First-principles data

* tetragonal YbBi2O4I (space group P4/mmm, No. 123), T/K = 300: r²SCAN lattice contribution to the thermal conductivity along a within one grain of size 100 nm 6.3 W/(m·K), lattice thermal conductivity κ_L of an individual 100 nm crystallite along the b axis 6.3 W/(m·K), intragrain lattice thermal conductivity along c for a grain size of 100 nm 0.88 W/(m·K)
* beta-Zr2O(PO4)2, T/K = 300: r²SCAN lattice contribution to the thermal conductivity along a within one grain of size 100 nm 4.4 W/(m·K), lattice thermal conductivity κ_L of an individual 100 nm crystallite along the b axis 3.7 W/(m·K), intragrain lattice thermal conductivity along c for a grain size of 100 nm 3.8 W/(m·K)
* rhombohedral LaMg3As3 (space group R-3, No. 148), T/K = 300: r2SCAN+rVV10 lattice contribution to the thermal conductivity along a within one grain of size 100 nm 2.4 W/(m·K), lattice thermal conductivity κ_L of an individual 100 nm crystallite along the b axis 2.4 W/(m·K), intragrain lattice thermal conductivity along c for a grain size of 100 nm 2.5 W/(m·K)
* tetragonal Ba3Sc2H2O5 (space group I4/mmm, No. 139), T/K = 600: r²SCAN lattice contribution to the thermal conductivity along a within one grain of size 100 nm 2.9 W/(m·K), lattice thermal conductivity κ_L of an individual 100 nm crystallite along the b axis 2.9 W/(m·K), intragrain lattice thermal conductivity along c for a grain size of 100 nm 0.98 W/(m·K)
* hexagonal SrBi2O6 (space group P6_3/mcm, No. 193), T/K = 300: r²SCAN lattice contribution to the thermal conductivity along a within one grain of size 100 nm 4.1 W/(m·K), lattice thermal conductivity κ_L of an individual 100 nm crystallite along the b axis 4.1 W/(m·K), intragrain lattice thermal conductivity along c for a grain size of 100 nm 2.4 W/(m·K)
* tetragonal CuGa3As2Se2 (space group P-4m2, No. 115), T/K = 300: r²SCAN lattice contribution to the thermal conductivity along a within one grain of size 100 nm 6.0 W/(m·K), lattice thermal conductivity κ_L of an individual 100 nm crystallite along the b axis 6.0 W/(m·K), intragrain lattice thermal conductivity along c for a grain size of 100 nm 2.8 W/(m·K)
* CaAl2Se4 (space group Cccm), at 300 K: r2SCAN+rVV10 lattice contribution to the thermal conductivity along a within one grain of size 100 nm 3.0 W/(m·K), lattice thermal conductivity κ_L of an individual 100 nm crystallite along the b axis 1.2 W/(m·K), intragrain lattice thermal conductivity along c for a grain size of 100 nm 1.2 W/(m·K)
* tetragonal Ca3Mn2Si3O12 (space group I4_1/a, No. 88), T/K = 600: r2SCAN+U lattice contribution to the thermal conductivity along a within one grain of size 100 nm 2.0 W/(m·K), lattice thermal conductivity κ_L of an individual 100 nm crystallite along the b axis 2.0 W/(m·K), intragrain lattice thermal conductivity along c for a grain size of 100 nm 2.0 W/(m·K)